Simulation summary

Formula, Symmetry, Functional, Result
monoclinic Rb2KLuF6, -, r2SCAN+rVV10, "lowest optical vibration at Γ 38 cm⁻¹; highest vibration at Γ, with the longitudinal shift 490 cm⁻¹"
beta-GaO(OH), -, r2SCAN+rVV10, "lowest optical vibration at Γ 158 cm⁻¹; highest vibration at Γ, with the longitudinal shift 2904 cm⁻¹; mean frequency of the polar vibrations 323 cm⁻¹"
TlPb2Te2Br, I4/mmm, r2SCAN+rVV10, "lowest optical vibration at Γ 14 cm⁻¹; highest vibration at Γ, with the longitudinal shift 126 cm⁻¹; mean frequency of the polar vibrations 36 cm⁻¹"
bismuthinite (Bi2S3), -, r2SCAN+rVV10, "lowest optical vibration at Γ 19 cm⁻¹; highest vibration at Γ, with the longitudinal shift 305 cm⁻¹; mean frequency of the polar vibrations 76 cm⁻¹"
Na3AlF6, Fm-3m, r2SCAN+rVV10, "lowest optical vibration at Γ -136 cm⁻¹; highest vibration at Γ, with the longitudinal shift 724 cm⁻¹"
Sn3Se2Br2, R-3m, r2SCAN+rVV10, "lowest optical vibration at Γ 8 cm⁻¹; highest vibration at Γ, with the longitudinal shift 169 cm⁻¹; mean frequency of the polar vibrations 8 cm⁻¹"
BeF2, P6_3mc, r2SCAN+rVV10, "lowest optical vibration at Γ 49 cm⁻¹; highest vibration at Γ, with the longitudinal shift 980 cm⁻¹"
PbIBr, P2_1/m, r2SCAN+rVV10, "lowest optical vibration at Γ 29 cm⁻¹; highest vibration at Γ, with the longitudinal shift 135 cm⁻¹; least principal static permittivity 5.20"
Rb2I6BrCl, P1, r2SCAN+rVV10, "lowest optical vibration at Γ 19 cm⁻¹; highest vibration at Γ, with the longitudinal shift 187 cm⁻¹"
ScOBr, Pmmn, r2SCAN+D4, "lowest optical vibration at Γ 46 cm⁻¹; highest vibration at Γ, with the longitudinal shift 636 cm⁻¹; least principal static permittivity 4.78"
chalcopyrite CuGaS2, -, r2SCAN+rVV10, "lowest optical vibration at Γ 83 cm⁻¹; highest vibration at Γ, with the longitudinal shift 395 cm⁻¹"
P3NSe3, R3, r2SCAN+rVV10, "lowest optical vibration at Γ 89 cm⁻¹; highest vibration at Γ, with the longitudinal shift 810 cm⁻¹"
ScMoO4, C2/m, r2SCAN+rVV10, "lowest optical vibration at Γ 40 cm⁻¹; highest vibration at Γ, with the longitudinal shift 880 cm⁻¹; mean frequency of the polar vibrations 47 cm⁻¹"
Cs2NaAl3F12, R-3m, r2SCAN+rVV10, "lowest optical vibration at Γ 45 cm⁻¹; highest vibration at Γ, with the longitudinal shift 781 cm⁻¹"
Cs2TeS2, Cmc2_1, r2SCAN+rVV10, "lowest optical vibration at Γ 34 cm⁻¹; highest vibration at Γ, with the longitudinal shift 346 cm⁻¹"
PbGa2GeS6, P1, r2SCAN+rVV10, "lowest optical vibration at Γ 47 cm⁻¹; highest vibration at Γ, with the longitudinal shift 435 cm⁻¹; mean frequency of the polar vibrations 63 cm⁻¹"